First-principles data

| formula | symmetry | case | method | remark | result | experiment |
|---|---|---|---|---|---|---|
| rhodium cadmium lead germanide Rh2CdPbGe2 | Cm, monoclinic | - | SevenNet-0 (machine-learned potential) | - | bulk modulus K 98 GPa | - |
| hafnium titanium vanadium nitride HfTiVN3 | Imm2, orthorhombic | (010) facet, 4.4 Å thick layer | optB88-vdW | - | DOS within ~0.2 eV of EF 0.458 states/eV per atom; degree of spin polarisation around EF -10.59 % | - |
| magnesium cadmium zinc oxide Mg4CdZnO6 | P2/m, monoclinic | neutral V_O center (site 3 of 4), 24-atom supercell, elemental reference states | DFT (LDA) | doubtful: it includes the strain energy of another functional's geometry | ΔEf 7.1 eV | - |
| Cs2GeCl6 | Fm-3m | (111) surface, 5.7 Å film | PET-MAD-S 1.6 (machine-learned potential) | - | surface energy 0.1 J m⁻² | - |
| α-Ta | - | (111) facet, 10.4 Å thick layer | EAM (force field) | - | surface energy 2.5 J m⁻² | Ta (Im-3m): mean surface energy 2.5 J/m² (solid at melting point) |
| Pd-Zn-Al compound PdZnAl4 | I422, tetragonal | - | PET-OMat-S (machine-learned potential) | - | volume per atom 16 Å³/atom | - |
| fluorite-type PtGa2 | Fm-3m, cubic | (110) facet, 8.4 Å thick layer | DFT-PBEsol | - | work function Φ 4.6 eV | - |
| tantalum niobium oxide TaNbO5 | P2_1/m, monoclinic | (010) facet, 9.6 Å thick layer | DFT-PBE | - | surface energy 0.7 J m⁻² | - |